Q: What does r2SCAN + Boltzmann transport give for hexagonal Ag5 Ba1 [P6/mmm, #191] (remark: this method missed its lab check)?
A: The electron mean free path at 295 K, as ρλ over the phonon-limited resistivity (along a) is 5.48 nm, the electron mean free path at 295 K, as ρλ over the phonon-limited resistivity (along c) is 7.16 nm, the current-weighted electron mean free path at 295 K (along a) is 6.90 nm and the current-weighted electron mean free path at 295 K (along c) is 7.90 nm.

Q: What does RPBE + Boltzmann transport give for trigonal In3 Ni2 [P3̄m1, #164] (remark: the same calculation in r2SCAN missed its lab check)?
A: The electron mean free path at 295 K, as ρλ over the phonon-limited resistivity (along a) is 16.0 nm, the electron mean free path at 295 K, as ρλ over the phonon-limited resistivity (along c) is 16.3 nm, the current-weighted electron mean free path at 295 K (along a) is 17.1 nm and the current-weighted electron mean free path at 295 K (along c) is 17.4 nm.

Task: estimate the PBEsol + Boltzmann transport result for CrB-type VB [Cmcm] (remark: the same calculation in r2SCAN missed its lab check).
Answer: electron mean free path at 295 K, as ρλ over the phonon-limited resistivity (along a) 14.6 nm, electron mean free path at 295 K, as ρλ over the phonon-limited resistivity (along b) 14.6 nm, electron mean free path at 295 K, as ρλ over the phonon-limited resistivity (along c) 14.3 nm, current-weighted electron mean free path at 295 K (along a) 16.1 nm, current-weighted electron mean free path at 295 K (along b) 15.9 nm and current-weighted electron mean free path at 295 K (along c) 15.5 nm

Task: estimate the PBEsol + Boltzmann transport result for D022 VNi₃ [I4/mmm, #139] (remark: the same calculation in r2SCAN missed its lab check).
Answer: electron mean free path at 295 K, as ρλ over the phonon-limited resistivity (along a) 8.48 nm, electron mean free path at 295 K, as ρλ over the phonon-limited resistivity (along c) 8.49 nm, current-weighted electron mean free path at 295 K (along a) 9.41 nm and current-weighted electron mean free path at 295 K (along c) 9.47 nm

Task: estimate the RPBE + Boltzmann transport result for tetragonal Mg1 Ru2 Sc3 [P4/mmm, #123] (remark: the same calculation in r2SCAN missed its lab check).
Answer: electron mean free path at 295 K, as ρλ over the phonon-limited resistivity (along a) 9.46 nm, electron mean free path at 295 K, as ρλ over the phonon-limited resistivity (along c) 10.3 nm, current-weighted electron mean free path at 295 K (along a) 10.6 nm and current-weighted electron mean free path at 295 K (along c) 11.3 nm

Q: What does r2SCAN + Boltzmann transport give for orthorhombic Al2 Cu1 Mg1 [Cmcm, #63] (remark: this method missed its lab check)?
A: The electron mean free path at 295 K, as ρλ over the phonon-limited resistivity (along a) is 20.2 nm, the electron mean free path at 295 K, as ρλ over the phonon-limited resistivity (along b) is 18.2 nm, the electron mean free path at 295 K, as ρλ over the phonon-limited resistivity (along c) is 20.2 nm, the current-weighted electron mean free path at 295 K (along a) is 22.4 nm, the current-weighted electron mean free path at 295 K (along b) is 20.1 nm and the current-weighted electron mean free path at 295 K (along c) is 22.4 nm.

Q: What does r2SCAN + Boltzmann transport give for hexagonal Ir1 Li1 [P6̄m2, #187] (remark: this method missed its lab check)?
A: The electron mean free path at 295 K, as ρλ over the phonon-limited resistivity (along a) is 8.38 nm, the electron mean free path at 295 K, as ρλ over the phonon-limited resistivity (along c) is 5.66 nm, the current-weighted electron mean free path at 295 K (along a) is 9.13 nm and the current-weighted electron mean free path at 295 K (along c) is 8.86 nm.

Task: estimate the r2SCAN with spin–orbit coupling + Boltzmann transport result for Li2PdGa [F-43m] (remark: the same calculation in r2SCAN missed its lab check).
Answer: electron mean free path at 295 K, as ρλ over the phonon-limited resistivity 9.48 nm and current-weighted electron mean free path at 295 K 10.0 nm